Simulation summary

CdZn3Se2S2 (space group Pm) by revPBE+D3 (remark: doubtful: it includes the strain energy of another functional's geometry) => ΔE_mix vs. Pmn21 Zn2SeS and Pmn21 Cd2SeS 8.403 meV atom⁻¹
(010) TiGeSi surface (space group Fdd2), d_slab = 8.6 Å by GGA-PBEsol => work function 3.95 eV
(0001) 4H-Cu surface, d_slab = 10.5 Å by GGA-PBE => mean distance to the closest neighbouring atom 2.565 angstrom, vertical distance between the film's topmost and bottommost nuclei 8.362 angstrom, shortest interatomic distance 2.564 angstrom
(11-20) ZnPd surface (space group R-3m), d_slab = 7.1 Å by GGA-PBEsol (remark: doubtful: it includes the strain energy of another functional's geometry) => surface energy per unit area 1.53 J/m²
NbTiO4 (space group Cmmm) by MACE-MPA-0 (machine-learned potential) => volume 11.5 Å^3/atom
ZnIrHfCa (space group F-43m) by PET-OMat-S (machine-learned potential) => volume 19.1 Å^3/atom
Al3Cu2 (space group R-3m) by GGA-PBE => mean density of states in a window of roughly ±0.2 eV centred on EF 0.329 states/eV per atom
VTaP2 (space group Imm2) by GGA-PBEsol => modulus of rigidity (Hill average) 118.9 GPa, E_VRH 298.4 GPa
In4BAs2Sb3 (space group Cm), neutral In on the As site (In(As)) (site 2 of 2), 30-atom simulation cell, with respect to the elemental phases by r²SCAN (remark: doubtful: it includes the strain energy of another functional's geometry) => E_f 2.25 eV
RuTiO4 (space group Cmmm) by SevenNet-0 (machine-learned potential) => volume 10.8 Å^3/atom
InGa5N6 (space group P3m1), neutral Ga vacancy (site 5 of 5), 36-atom cell by GGA-PBEsol => net magnetic moment of the simulation cell (spin only) 2.975 μ_B, largest local magnetic moment (spin contribution) 0.256 μ_B
(110) Heusler MnCo2Si surface, d_slab = 3.9 Å by GGA-PBEsol => mean density of states in a window of roughly ±0.2 eV centred on EF 0.903 states/eV per atom, spin polarisation near the Fermi level 9.11 %, largest local magnetic moment (spin contribution) 3.143 μ_B
(010) M-TaYO4 surface, d_slab = 11.1 Å by SevenNet-l3i5+D3(BJ) (machine-learned potential) => surface energy per unit area 1.56 J/m²
Al6P4SbAs (space group Cm) by GFN1-xTB (tight binding) => K0 70 GPa
(111) L12 Pt3Sc surface (space group Pm-3m), d_slab = 4.6 Å by r²SCAN => computed VBM–CBM gap 0.00 eV
β-Sn (space group I41/amd), (100) surface, 8.9 Å film by GGA-PBE => work function 4.12 eV [lab value: work function 4.4 eV ((100) face)]